First-principles data

crystal & system & functional & remark & activation barrier from the separately adsorbed reactants [eV] \\
\hline
reaction of adsorbed N,N'-dimethylacetamidinate with adsorbed HCOOH to give adsorbed N,N'-dimethylacetamidine and adsorbed HCOO on Ru(0001) & HMe-amd: N,N'-dimethylacetamidine, Me-amd: N,N'-dimethylacetamidinate & r2SCAN+rVV10//rev-vdW-DF2 & the same calculation in rev-vdW-DF2 missed its lab check & 0.08 \\
elementary step N2H4* + O* → NH2NH* + OH* on Mo(110) & - & optB88-vdW//rev-vdW-DF2 & the same calculation in rev-vdW-DF2 missed its lab check; the barrier may be too low, as DFT didn't follow the whole path & 0.70 \\